Simulation summary

Compound	Symmetry	Theory	Remark	net magnetization [μB/atom]
orthorhombic BaF$_{2}$	-	DFT (r2SCAN)	-	0.00
rhombohedral CaMgC$_{2}$O$_{6}$	R$\bar{3}$c, no. 167	DFT (r2SCAN)	-	0.00
monoclinic Fe$_{4}$Na$_{3}$O$_{8}$	C2, no. 5	DFT (r2SCAN)	-	0.07
triclinic Se$_{6}$Br$_{2}$Cl$_{2}$	P$\bar{1}$, no. 2	r2SCAN+rVV10	-	0.00
orthorhombic Fe$_{2}$Ba$_{3}$O$_{7}$	Cmce, no. 64	hybrid DFT (HSE06)	-	0.00
tetragonal VBa$_{3}$O$_{5}$	I4/mcm, no. 140	r2SCAN+U	the magnetic order is undecided	0.00
orthorhombic NaRb$_{3}$Cs$_{2}$Se$_{3}$	Amm2, no. 38	r2SCAN+rVV10	-	0.00
cubic AuYSb	F$\bar{4}$3m, no. 216	DFT (r2SCAN)	-	0.00
Y3Mn2As2F7	Immm	r2SCAN+U	-	0.00
orthorhombic Al$_{2}$CoMg	Cmcm, no. 63	DFT (PBE)	-	0.00
Ti2CdB2	P63/mmc	DFT (r2SCAN)	-	0.00
tetragonal MoAgF$_{8}$	P4$_{2}$/m, no. 84	r2SCAN+U	-	0.00
tetragonal U$_{3}$K$_{2}$O$_{10}$	I4/mmm, no. 139	r2SCAN+U	-	0.00
monoclinic Bi$_{6}$Ag$_{2}$Te$_{5}$S$_{5}$	Pm, no. 6	DFT (PBE)	-	0.00
EuAl2	Fd-3m	DFT (r2SCAN)	-	0.00
monoclinic Pt$_{5}$GdB$_{2}$	C2/m, no. 12	DFT (r2SCAN)	the magnetic order is undecided	0.00
CuH2F4	P21/c	r2SCAN+rVV10	-	0.00
Fe3Zn2Ge	P6/mmm	DFT (r2SCAN)	-	1.05
orthorhombic LaSi$_{2}$	Cmmm, no. 65	DFT (r2SCAN)	-	0.00
KBiHf2O6	R3	DFT (PBE)	-	0.00
Na2BaCoV2O8	P-3	r2SCAN+U	the magnetic order is undecided	0.21
V5P3N	P63/mcm	DFT (r2SCAN)	-	0.00
MgSn7	I4/mmm	DFT (PBE)	-	0.00
rhombohedral U$_{2}$EuSrO$_{8}$	R$\bar{3}$m, no. 166	DFT (r2SCAN)	the magnetic order is undecided	0.58
orthorhombic FeHfP	Pnma, no. 62	DFT (PBE)	-	0.00
tetragonal MgTlLiTe$_{2}$	I$\bar{4}$m2, no. 119	DFT (r2SCAN)	-	0.00
orthorhombic CrPtO$_{4}$	Cmmm, no. 65	r2SCAN+U	-	0.33
orthorhombic HfI$_{2}$	Pmn2$_{1}$, no. 31	hybrid DFT (HSE06)	-	0.00
K2RuTaO6	P4/mmm, tetragonal	hybrid DFT (HSE06)	-	0.00
monoclinic MnMg$_{2}$LiO$_{4}$	C2/m, no. 12	DFT (PBE)	-	0.50
BaSr3Nb2Mo2O12	P-4	r2SCAN+rVV10	-	0.00
As4OS5	Cm	r2SCAN+D4	-	0.00